Computed values

We ran r²SCAN on Al₃Rh₂NiTiHf₂ (space group Amm2) and found that its Vzz(Hf) is 11.8 ×10²¹ V/m², its ηQ(Hf) is 0.33, its magnitude of e²qQ/h at the Hf site is 963 MHz, its highest Hf NQR frequency is 204 MHz, its Vzz(Ti) is 2.39 ×10²¹ V/m² and its ηQ(Ti) is 0.13.

When BiYLaAs (space group R3m) is calculated with r²SCAN+rVV10, the Vzz(La) is 0.84 ×10²¹ V/m², the ηQ(La) is 0.00, the magnitude of e²qQ/h at the La site is 4.16 MHz, the highest La NQR frequency is 0.892 MHz, the Vzz(Y) is -0.03 ×10²¹ V/m² and the Vzz(Bi) is -0.73 ×10²¹ V/m².

We ran r²SCAN on In₄RhBa (space group Cmcm) and found that its Vzz(Ba) is 6.25 ×10²¹ V/m², its ηQ(Ba) is 0.49, its magnitude of e²qQ/h at the Ba site is 35.7 MHz, its highest Ba NQR frequency is 18.5 MHz, its Vzz(Rh) is 1.48 ×10²¹ V/m² and its ηQ(Rh) is 0.28.

When Cr₃NaRb₄Br₁₂ (space group Im-3m) is calculated with r²SCAN+U+rVV10, the Vzz(Rb) is -0.02 ×10²¹ V/m², the Vzz(Na) is 0.00 ×10²¹ V/m², the Vzz(Cr) is 2.17 ×10²¹ V/m², the ηQ(Cr) is 0.00, the magnitude of e²qQ/h at the Cr site is 7.86 MHz and the highest Cr NQR frequency is 3.93 MHz.

We ran r²SCAN on FeCoB (space group Fmmm) and found that its Vzz(Fe) is 4.09 ×10²¹ V/m², its ηQ(Fe) is 0.34, its Vzz(Co) is 0.94 ×10²¹ V/m², its ηQ(Co) is 0.99, its magnitude of e²qQ/h at the Co site is 9.53 MHz and its highest Co NQR frequency is 1.83 MHz.

When MgNi2Si2 (space group I4/mmm) is calculated with r²SCAN, the Vzz(Mg) is -0.09 ×10²¹ V/m², the ηQ(Mg) is 0.00, the magnitude of e²qQ/h at the Mg site is 0.445 MHz, the highest Mg NQR frequency is 0.133 MHz, the Vzz(Ni) is -0.08 ×10²¹ V/m² and the ηQ(Ni) is 0.00.

We ran r²SCAN on Ru₂NdB₂ (space group Fddd) and found that its Vzz(Ru) is 12.0 ×10²¹ V/m², its ηQ(Ru) is 0.58, its magnitude of e²qQ/h at the Ru site is 133 MHz, its highest Ru NQR frequency is 37.8 MHz, its Vzz(B) is -1.13 ×10²¹ V/m² and its ηQ(B) is 0.70.

We ran r²SCAN+rVV10 on GeSiTe3 (space group P-31m) and found that its Vzz(Ge) is 1.55 ×10²¹ V/m², its ηQ(Ge) is 0.00, its magnitude of e²qQ/h at the Ge site is 7.33 MHz, its highest Ge NQR frequency is 1.22 MHz, its Vzz(Si) is -2.24 ×10²¹ V/m² and its ηQ(Si) is 0.00.

When Pt₅NiV₄ (space group P4/mmm) is calculated with r²SCAN, the Vzz(Ni) is -3.58 ×10²¹ V/m², the ηQ(Ni) is 0.00, the magnitude of e²qQ/h at the Ni site is 14.0 MHz and the highest Ni NQR frequency is 7.01 MHz.

When Pu₂NiBaS₄ (space group Cmcm) is calculated with r²SCAN, the Vzz(Ba) is -5.47 ×10²¹ V/m², the ηQ(Ba) is 0.81, the magnitude of e²qQ/h at the Ba site is 31.2 MHz, the highest Ba NQR frequency is 17.2 MHz, the Vzz(Ni) is -2.05 ×10²¹ V/m² and the ηQ(Ni) is 0.96.

When Zn₂Sr₃ (space group Immm) is calculated with r²SCAN, the Vzz(Zn) is 2.16 ×10²¹ V/m², the ηQ(Zn) is 0.93, the magnitude of e²qQ/h at the Zn site is 6.38 MHz and the highest Zn NQR frequency is 1.71 MHz.

We ran r²SCAN on AlZn₂Au₂ (space group Cmc2₁) and found that its Vzz(Al) is 1.61 ×10²¹ V/m², its ηQ(Al) is 0.49, its magnitude of e²qQ/h at the Al site is 5.71 MHz and its highest Al NQR frequency is 1.64 MHz.

We ran r²SCAN+rVV10 on SnLa₃N (space group Pm-3m) and found that its Vzz(La) is -28.1 ×10²¹ V/m², its ηQ(La) is 0.00, its magnitude of e²qQ/h at the La site is 140 MHz, its highest La NQR frequency is 30.0 MHz, its Vzz(Sn) is 0.00 ×10²¹ V/m² and its Vzz(N) is 0.00 ×10²¹ V/m².

When GaZn₇Cu₅ (space group Imm2) is calculated with r²SCAN, the Vzz(Ga) is 11.4 ×10²¹ V/m², the ηQ(Ga) is 0.04, the magnitude of e²qQ/h at the Ga site is 47.2 MHz and the highest Ga NQR frequency is 23.6 MHz.

We ran r²SCAN+U on Sr2NbMoO6 (space group C2/m) and found that its Vzz(Sr) is -3.63 ×10²¹ V/m², its ηQ(Sr) is 0.46, its magnitude of e²qQ/h at the Sr site is 26.8 MHz, its highest Sr NQR frequency is 4.39 MHz, its Vzz(Nb) is 0.86 ×10²¹ V/m² and its ηQ(Nb) is 0.61.

When AlNi₈Sc₃ (space group R3m) is calculated with r²SCAN, the Vzz(Al) is -0.06 ×10²¹ V/m², the ηQ(Al) is 0.00, the magnitude of e²qQ/h at the Al site is 0.199 MHz and the highest Al NQR frequency is 0.060 MHz.

When Cs₂LiYB₆H₂₄ (space group Fm-3) is calculated with r²SCAN, the Vzz(Cs) is 0.00 ×10²¹ V/m², the Vzz(Li) is 0.00 ×10²¹ V/m², the Vzz(Y) is 0.00 ×10²¹ V/m², the Vzz(B) is -0.69 ×10²¹ V/m², the ηQ(B) is 0.98 and the magnitude of e²qQ/h at the B site is 0.676 MHz.

When AlZnIr₂Fe₂Ti₂ (space group P-4m2) is calculated with r²SCAN, the Vzz(Al) is -0.33 ×10²¹ V/m², the ηQ(Al) is 0.59, the magnitude of e²qQ/h at the Al site is 1.16 MHz and the highest Al NQR frequency is 0.327 MHz.

We ran r²SCAN+rVV10 on C15H11IO4 (space group P-1) and found that its Vzz(I) is 114 ×10²¹ V/m², its ηQ(I) is 0.14, its magnitude of e²qQ/h at the I site is 1891 MHz and its highest I NQR frequency is 565 MHz.

When Sc3AsSe2 (space group Immm) is calculated with r²SCAN, the Vzz(As) is 2.42 ×10²¹ V/m², the ηQ(As) is 0.21, the magnitude of e²qQ/h at the As site is 18.2 MHz, the highest As NQR frequency is 9.17 MHz, the Vzz(Se) is -1.77 ×10²¹ V/m² and the ηQ(Se) is 0.33.

When Cs₃B₆H₁₂Se₄Br (space group P6₃mc) is calculated with r²SCAN, the Vzz(Cs) is 3.55 ×10²¹ V/m², the ηQ(Cs) is 0.89, the magnitude of e²qQ/h at the Cs site is 0.294 MHz, the highest Cs NQR frequency is 0.058 MHz, the Vzz(Br) is 0.056 ×10²¹ V/m² and the ηQ(Br) is 0.00.

We ran r²SCAN on Al₂Cu₃Pd₃ (space group Pmmm) and found that its Vzz(Al) is 0.53 ×10²¹ V/m², its ηQ(Al) is 0.42, its magnitude of e²qQ/h at the Al site is 1.87 MHz and its highest Al NQR frequency is 0.543 MHz.

When ZrMn2Si2 (space group I4/mmm) is calculated with r²SCAN, the Vzz(Zr) is -3.33 ×10²¹ V/m², the ηQ(Zr) is 0.00, the magnitude of e²qQ/h at the Zr site is 14.2 MHz, the highest Zr NQR frequency is 4.26 MHz, the Vzz(Mn) is 3.01 ×10²¹ V/m² and the ηQ(Mn) is 0.00.

We ran r²SCAN on Pd₃NiTiHf₂As₄ (space group Pm) and found that its Vzz(Ti) is -2.46 ×10²¹ V/m², its ηQ(Ti) is 0.40, its magnitude of e²qQ/h at the Ti site is 14.7 MHz, its highest Ti NQR frequency is 3.09 MHz, its Vzz(Ni) is -1.94 ×10²¹ V/m² and its ηQ(Ni) is 0.60.

We ran r²SCAN on ScZnAgF₆ (space group P-31c) and found that its Vzz(Ag) is 0.40 ×10²¹ V/m², its ηQ(Ag) is 0.00, its Vzz(Zn) is 1.44 ×10²¹ V/m², its ηQ(Zn) is 0.00, its magnitude of e²qQ/h at the Zn site is 4.24 MHz and its highest Zn NQR frequency is 1.27 MHz.

When Na₂K₄AsP (space group P-6m2) is calculated with r²SCAN+rVV10, the Vzz(As) is 1.01 ×10²¹ V/m², the ηQ(As) is 0.00, the magnitude of e²qQ/h at the As site is 7.59 MHz, the highest As NQR frequency is 3.79 MHz, the Vzz(P) is -0.149 ×10²¹ V/m² and the ηQ(P) is 0.00.

When AmAg₂KTe₄ (space group I4mm) is calculated with r²SCAN+rVV10, the Vzz(K) is 0.31 ×10²¹ V/m², the ηQ(K) is 0.00, the magnitude of e²qQ/h at the K site is 0.456 MHz, the highest K NQR frequency is 0.228 MHz, the Vzz(Ag) is 3.47 ×10²¹ V/m² and the ηQ(Ag) is 0.94.

We ran r²SCAN+U on CoCa₄O₆ (space group R-3c) and found that its Vzz(Co) is 13.8 ×10²¹ V/m², its ηQ(Co) is 0.75, its magnitude of e²qQ/h at the Co site is 140 MHz, its highest Co NQR frequency is 28.3 MHz, its Vzz(O) is 10.1 ×10²¹ V/m² and its ηQ(O) is 0.31.

We ran r²SCAN+rVV10 on Bi₂CdFr₄ (space group R-3m) and found that its Vzz(Cd) is -26.8 ×10²¹ V/m², its ηQ(Cd) is 0.00, its Vzz(Bi) is 39.1 ×10²¹ V/m², its ηQ(Bi) is 0.00, its magnitude of e²qQ/h at the Bi site is 399 MHz and its highest Bi NQR frequency is 66.6 MHz.

When Ga₂RhNiY (space group I-4m2) is calculated with r²SCAN, the Vzz(Y) is -3.99 ×10²¹ V/m², the ηQ(Y) is 0.00, the Vzz(Ni) is -0.29 ×10²¹ V/m², the ηQ(Ni) is 0.00, the magnitude of e²qQ/h at the Ni site is 1.14 MHz and the highest Ni NQR frequency is 0.572 MHz.

When C28H34CdN6O10 (space group P-1) is calculated with r²SCAN+rVV10, the Vzz(Cd) is -8.56 ×10²¹ V/m² and the ηQ(Cd) is 0.38.

We ran r²SCAN on marcasite RuP₂ and found that its Vzz(Ru) is 16.9 ×10²¹ V/m², its ηQ(Ru) is 0.89, its magnitude of e²qQ/h at the Ru site is 187 MHz, its highest Ru NQR frequency is 50.4 MHz, its Vzz(P) is -7.95 ×10²¹ V/m² and its ηQ(P) is 0.68.